Within SevenNet-l3i5 (machine-learned potential), HfSn2GeO8 (Immm) is found to have an atomic volume of 12.0 Å³ per atom. the orthorhombic GeNi(0 1 0) surface (6.9 Å slab) was studied in PET-OMat-S (machine-learned potential), where its surface energy σ equals 1.36 J/m2. Within PET-OMat-S (machine-learned potential), wurtzite CuCl (P63mc) is found to have a formation energy from the elements of -0.52 eV atom⁻¹. In the lab, CuCl (zincblende, F-43m) shows a formation enthalpy of -134.7 kJ/mol (298 K). Hg$_{3}$SSe$_{3}$Te$_{2}$Zn$_{3}$ (P31m) was studied in PET-OMAD-S+D3(BJ) (machine-learned potential), where its atomic volume equals 25.7 Å³ per atom. A neutral Co-on-Cl antisite in a sheet of CoCl2 (36-atom cell) was studied in PW91, where its total magnetic moment per cell equals 36 μB and its largest atomic spin magnetic moment equals 2.526 μB. Within GGA-PBEsol, the AgAlCu(1 0 0) surface (C2/m) (13.1 Å slab) is found to have an average distance from each atom to its closest neighbor of 2.642 Å, a film thickness (nucleus to nucleus) of 11.27 Å and a minimum distance between any two atoms of 2.544 Å. Within r²SCAN, a neutral C interstitial in CsO2 (I4/mmm) (under -2% of biaxial strain in the (001) plane, 24-atom cell, Cs-rich) is found to have a formation enthalpy of -5.04 eV. the CoF$_{4}$Mg(0 1 0) surface (Cmmm) (13.2 Å slab) was studied in PBEsol+U (remark: doubtful: it includes the strain energy of another functional's geometry), where its surface energy σ equals 0.72 J/m2. Within r²SCAN, Na substituting for K in KHg2 (Imma) (1 in 8) is found to have an energy of substitution of 0.24 eV. Within r²SCAN, a neutral Zr vacancy in HfZr (P-6m2) (36-atom cell) is found to have an average DOS within approximately ±0.4 eV of the Fermi level of 0.876 states/eV per atom. Zn substituting for In (site 1 of 2) in In2Ga2AlAs5 (Cm) (1 in 6) was studied in PET-MAD-S 1.6 (machine-learned potential), where its energy of substitution equals 0.32 eV. Within PET-OMat-S (machine-learned potential), scandium-site zirconium in BiO$_{3}$Sc (R3c) (1 of 6 replaced) is found to have an energy of substitution of 0.39 eV. Within HSE06@PBE, the AlGa$_{3}$N$_{4}$(0 1 0) surface (Cm) (4.8 Å slab) is found to have an IP of 6.37 eV. PtSSn (P2$_{1}$3) was studied in GGA-PBEsol, where its formation energy from the elements equals -0.64 eV atom⁻¹. AlInO$_{3}$ (Cm) was studied in SevenNet-l3i5 (machine-learned potential), where its bulk modulus K equals 96 GPa. Within GGA-PBEsol, Ge$_{2}$Pb$_{3}$SiSn$_{2}$ (Fmm2) is found to have an atomic volume of 31.5 Å³ per atom. Within r²SCAN, AlMn$_{8}$NbZr$_{2}$ (P3m1) is found to have an average DOS within approximately ±0.4 eV of the Fermi level of 0.941 states/eV per atom, a degree of spin polarisation around E$_{F}$ of 23.97 % and a largest atomic spin magnetic moment of 2.305 μB. Within GGA-PBE, gold-site platinum (4-fold site) in mixed-valence perovskite AuCl$_{3}$Cs (1 of 6 replaced) (remark: doubtful: the moment doesn't fit the electron count, so bands are partly filled on this k-mesh) is found to have a calculated maximum gap around the Fermi energy of 0.729 eV and a calculated highest occupied to lowest unoccupied eigenvalue gap of 0.000 eV. the theta-NTa(11$\bar{2}$0) surface (P$\bar{6}$m2) (5.9 Å slab) was studied in GGA-PBEsol, where its workfunction equals 4.44 eV. Experiment gives NTa (phase not stated) a work function of 4.3 eV (film, approximate, gate metal). O$_{9}$SnSr$_{3}$Zr$_{2}$ (Cmmm) was studied in GGA-PBEsol, where its formation energy from the elements equals -3.17 eV atom⁻¹. Within PET-OMAD-S+D3(BJ) (machine-learned potential), Mo$_{3}$S$_{4}$Se$_{2}$ (Cm) is found to have an atomic volume of 17.0 Å³ per atom. A (001) film of YN (about 15 Å thick) was studied in PBE0@PBE, where its IP equals 4.30 eV. Neutral antisite sulfur on the iron sublattice in marcasite FeS$_{2}$ (Pnnm) (supercell size: 24 atoms) was studied in GGA-PBE, where its average outward relaxation of the first-neighbor shell around the defect equals 0.159 Å and its maximum host-atom displacement Δr$_{max}$ equals 0.184 Å. A neutral Ga-on-Lu antisite in LuGa3 (Pm-3m) (32-atom cell) was studied in r²SCAN, where its average outward relaxation of the first-neighbor shell around the defect equals -0.062 Å and its maximum host-atom displacement Δr$_{max}$ equals 0.062 Å. Within HSE06@PBE, AlN is found to have a calculated maximum gap around the Fermi energy of 5.619 eV and a calculated highest occupied to lowest unoccupied eigenvalue gap of 5.619 eV. Experiment gives AlN (P63mc) a band gap of 6.2 eV (2H, direct). Niobium-site zirconium in FeNbSb half-Heusler (doped with 25% zirconium) was studied in GGA-PBEsol (remark: doubtful), where its total magnetic moment per cell equals 0.209 μB and its largest atomic spin magnetic moment equals 0.063 μB. InN$_{2}$Sc (P4/mmm) was studied in PET-OMAD-S (machine-learned potential), where its shear modulus (VRH average) equals 116.4 GPa, its Young's modulus (Voigt–Reuss–Hill average) equals 287.8 GPa, its ΔE$_{mix}$ vs. Fm$\bar{3}$m InN and Fm$\bar{3}$m ScN equals 81.27 meV per atom, its Poisson's ratio (Hill) equals 0.236, its speed of sound (longitudinal, polycrystalline) equals 7.177 km s⁻¹ and its isotropic aggregate V$_{S}$ equals 4.218 km s⁻¹. S$_{4}$Se$_{2}$Sn$_{3}$ (C2/m) was studied in r²SCAN+D3(BJ), where its calculated E$_{g}$ equals 1.10 eV. CsF$_{6}$RbTi (P3m1) was studied in PET-MAD-S 1.6+D3(BJ) (machine-learned potential), where its shear modulus (VRH average) equals 17.43 GPa, its Young's modulus (Voigt–Reuss–Hill average) equals 44.15 GPa, its elastic tensor component C$_{11}$ equals 61.84 GPa, its elastic tensor component C$_{12}$ equals 24.93 GPa, its elastic tensor component C$_{13}$ equals 17.17 GPa and its elastic tensor component C$_{33}$ equals 46.20 GPa. Within DFT-LDA, the (0001) surface of hcp Y (P63/mmc) (8.4 Å film) (remark: doubtful: it includes the strain energy of another functional's geometry) is found to have a surface energy σ of 1.22 J/m2. Neutral antisite nickel on the beryllium sublattice in Be$_{4}$NiSi (F$\bar{4}$3m) (supercell size: 24 atoms) was studied in GGA-PBE (remark: doubtful), where its average DOS within approximately ±0.4 eV of the Fermi level equals 0.240 states/eV per atom. Within GGA-PBEsol, a neutral La vacancy in LaNi2P2 (I4/mmm) (25-atom cell, from the pure elements) (remark: doubtful: it includes the strain energy of another functional's geometry) is found to have a formation enthalpy of 4.81 eV.